CH3CH2I adsorbed on Ir(111) precovered with 1.9 hfac per nm², 1.61 nm² cell, hfac: hexafluoroacetylacetonate by rev-vdW-DF2 => net atoms-in-molecules (AIM) charge of the adsorbate 0.41 e, ΔΦ (after minus before adsorption) -0.55 eV, largest harmonic frequency of the adsorbed species 3035 cm⁻¹
fifth transition state in the aqueous cleavage of the Si-N bond of Si(SiH3)(NH2)2-NHSiH3 (a cluster model of silicon-rich nitride) by water (helped by H3PO4), 3 further explicit waters, etchant at 1 mol/L, associative path; at this point: Si-N breaks by ωB97M-V/SMD//B3LYP-D4 => Si–N(leaving group) Wiberg bond index 0.21, IAO charge on the central Si atom 1.40 e, charge of the departing N atom in the intrinsic atomic orbital basis -0.97 e
amorphous In-Ga-Zn oxide (In:Ga:Zn = 1:3:6), O atom (neighbours Zn at 1.97 Å (which has 4 O), Zn at 2.00 Å (4 O), In at 2.03 Å (5 O); 2.81 Å from the defect) at an O vacancy (charge 0; the missing O was bonded to 1 In, 2 Ga and 1 Zn; nearest metals Ga at 1.6 Å, Ga at 1.7 Å, Zn at 1.8 Å, In at 2.8 Å and Ga at 3.2 Å), 1 eV broadening, energy scale calibrated to ZnO's measured peak by r2SCAN with half a core hole (remark: not checked against measurements; a learned potential made the glass) => O K-edge absorption cross section at the 1st of 4 peaks 1.11 Mb, O K-edge XAS peak cross-section (peak 2 of 4) 0.76 Mb, O K-edge absorption cross section at the 3rd of 4 peaks 0.85 Mb, O K-edge XAS peak cross-section (peak 4 of 4) 0.50 Mb
P42/nmc-phase Hf0.5Zr0.5O2 whose cation sites are 6.25% Gd and whose O sites are 1.56% vacant, the vacancies compensating the dopant, clamped to the polar phase's (001) plane at -1% biaxial strain, in its own lowest orientation, one quasi-random Hf15Zr15Gd2O63 cell by DFT (PBEsol) (remark: not checked against measurements; the tetragonal cell is distorted, and is tetragonal only on average) => direction-averaged optical permittivity 5.26